monoclinic hafnium oxide (P2₁/c), F-F pair (F_O–F_O), charge -1, spin 1/2, on the O site with 3 Hf at a mean 2.08 Å and the O site with 3 Hf at a mean 2.08 Å, about C1 symmetry, nucleus: Hf with 7 O at 2.07 to 2.24 Å, 3.34 Å from the atom with the most spin by PBEsol on HSE06 geometries (remark: hardly checked against measurements for such a metal; the orbital term is left out, and may be large; the isotropic part lacks core polarization) => isotropic hyperfine coupling constant of ¹⁷⁷Hf 19.6 MHz, axial hyperfine constant b of hafnium-177 with A∥ = a + 2b 1.91 MHz